Calculated properties

* VNbLu2O8 in C2: HSE06 (remark: doubtful: it includes the strain energy of another functional's geometry) ΔH_mix relative to LuNbO4 (C2/c) and LuVO4 (C2/c) 8.377 meV per atom